First-principles data

monoclinic zirconium dioxide (space group P2_1/c, monoclinic), (O_{i}–Nb_{Zr}) defect complex, charge 0, spin 1/2, about C1 symmetry, nucleus: Zr with 8 O at 2.07 to 2.36 Å, 2.12 Å from the atom with the most spin
functional: DD-PBE0 on HSE06 geometries
remark: this charge is never the stable one
quadrupolar coupling constant of ⁹¹Zr: 26.3 MHz
atomic spin population (Voronoi partitioning): -0.017 electrons